trigonal BiB2O4(OH) in P31 was studied in r2SCAN meta-GGA, where its rms displacement at 298 K (Bi, c) equals 0.096 Å, its rms displacement at 298 K (Bi, perpendicular to c) equals 0.089 Å, its rms displacement at 298 K (H, c) equals 0.154 Å, its rms displacement at 298 K (H, perpendicular to c) equals 0.149 Å, its rms displacement at 298 K (B, c) equals 0.079 Å and its rms displacement at 298 K (B, perpendicular to c) equals 0.075 Å.